{"formula": "SiO₂ on 4H-SiC(0001) and (000-1)", "case": "Si dangling bond (backed by three C) with N in place of the Si (charge 0; 1.1 Å into the 4H-SiC from the interface at the Si face (0001) of 4H-SiC; nearest its centre are N at 0.0 Å, C at 1.6 Å and C at 1.6 Å) in a stack", "xc": "PBEsol on HSE06 geometries", "remark": "atoms' shifts narrowly missed their lab check; one small model of the interface", "initial-state C 1s binding-energy shift caused by the defect (one atom 1.6 Å from the defect's centre, the 3rd highest in value of 3 sorts there) [eV]": 1.28, "initial-state C 1s binding-energy shift caused by the defect (one atom 1.6 Å from the defect's centre, the 2nd highest in value of 3 sorts there) [eV]": 1.40, "initial-state C 1s binding-energy shift caused by the defect (one atom 1.6 Å from the defect's centre, the highest in value of 3 sorts there) [eV]": 1.52, "initial-state Si 2p binding-energy shift caused by the defect (one atom 2.8 Å from the defect's centre, the lower in value of 2 sorts there) [eV]": -0.16, "initial-state Si 2p binding-energy shift caused by the defect (mean over 2 atoms 2.8 Å from the defect's centre, the higher in value of 2 sorts there) [eV]": -0.07, "initial-state Si 2p binding-energy shift caused by the defect (one atom 2.9 Å from the defect's centre) [eV]": 0.01}